Computed values

Q: What does HSE06 ΔSCF on r2SCAN+rVV10 geometries give for a surface Zr atom (bonded to 6 O and H; 1.4 Å below the adsorbate-free surface's top heavy atom) beside intact adsorbed SiH2(NHtBu)2 on pristine ($\bar{1}$11) facet of m-ZrO$_2$ (adsorbate coverage of 0.75 per nm²) (remark: its lab check passed, but had no case like this; its calibration, in a metal, may not carry over; less sure for a transition metal in a compound)?
A: The core-level Zr 3d5/2 binding energy (from the vacuum level of the adsorbate-free surface, calibrated to one measured line) is 186.77 eV.